Simulation summary

γ-GaSe in R3m, Ru substituting for Ga (site 2 of 2), 1 in 14 by PBEsol -> cell spin magnetic moment 1 μB, maximum atom-resolved spin moment 0.640 μB
rubidium selenide RbSe in P31m, substitutional bismuth on the selenium site (site 2 of 2), 1 in 18 by PBEsol+D3(BJ) -> cell spin magnetic moment 1 μB, maximum atom-resolved spin moment 0.614 μB
indium gallium aluminum phosphide In₄Ga₃AlP₈ in Pm, neutral gallium vacancy (site 2 of 3), 32-atom cell by LDA (remark: doubtful) -> cell spin magnetic moment 0.000 μB, maximum atom-resolved spin moment 0.000 μB
ε-InSe in P-6m2, substitutional ruthenium on the selenium site (site 1 of 2), 1 in 16 by r2SCAN+rVV10 -> cell spin magnetic moment 2 μB, maximum atom-resolved spin moment 1.778 μB
intermetallic CoPt₉Pd₂ in P4/mmm, substitutional nickel on the cobalt site, 1 in 4 by r²SCAN (remark: not the ground state; doubtful) -> cell spin magnetic moment 15.76 μB
intermetallic Cs₂Rb₂HgBi₂ in R-3m, substitutional tin on the bismuth site, 1 in 8 by HSE06 -> cell spin magnetic moment 1 μB, maximum atom-resolved spin moment 0.269 μB
strontium calcium tungsten nitride SrCa₂WN₄ in Pmn2₁, substitutional potassium on the strontium site, 1 in 4 by mTASK -> cell spin magnetic moment 1 μB, maximum atom-resolved spin moment 0.230 μB
Ge₂N₂O in Cm, substitutional lithium on the germanium site, 1 in 12 by PBEsol -> cell spin magnetic moment 3 μB, maximum atom-resolved spin moment 0.544 μB
lutetium thallium sulfide LuTlS₂ in R-3m, substitutional cadmium on the thallium site, 1 in 7 by MS0 -> cell spin magnetic moment 0.998 μB, maximum atom-resolved spin moment 0.301 μB
lanthanum aluminum oxide LaAlO₃ in Imma, substitutional germanium on the aluminum site, 25% Ge by r2SCAN+D3(BJ) (remark: doubtful) -> cell spin magnetic moment 0.414 μB, maximum atom-resolved spin moment 0.059 μB
NaBTiO4 in I-4, Zn substituting for B, 1 in 5 by r2SCAN+D3(BJ) -> cell spin magnetic moment 1 μB, maximum atom-resolved spin moment 0.069 μB
BeBr2 in Ibam, Se substituting for Br, 5% Se by rev-vdW-DF2 -> cell spin magnetic moment 1 μB, maximum atom-resolved spin moment 0.475 μB
silver tantalum chloride AgTaCl₆ in R-3, neutral chlorine self-interstitial, 32-atom cell by MS1 -> cell spin magnetic moment 1 μB, maximum atom-resolved spin moment 0.168 μB
Cd₂Mg₂SeTe₃ in R3m, substitutional bismuth on the tellurium site (site 1 of 3), 1 in 12 by r²SCAN (remark: doubtful: the moment doesn't fit the electron count, so bands are partly filled on this k-mesh) -> cell spin magnetic moment 0.778 μB, maximum atom-resolved spin moment 0.232 μB
intermetallic Mn₂Pd₄InSn in R-3m, neutral indium vacancy, 32-atom cell by SCAN+rVV10 (remark: doubtful) -> cell spin magnetic moment 35.06 μB
BH₄Li phase III, substitutional germanium on the boron site, 1 in 8 by PBEsol -> cell spin magnetic moment 1 μB, maximum atom-resolved spin moment 0.167 μB